First-principles data

Crystal	Symmetry	Method	Result
cubic MgB₁₂	Fm3̄m, #225	DFT (r2SCAN)	K/G 1.17; longitudinal acoustic velocity 13.4 km s⁻¹; v_t 8.43 km s⁻¹; mean sound velocity v_m 9.28 km s⁻¹; T_Debye 1389 K; κ_min 4.3 W m-1 K-1
monoclinic Au₈GaAl₂	C2/m, #12	DFT (r2SCAN)	electronic DOS at the Fermi energy 0.21 per eV per atom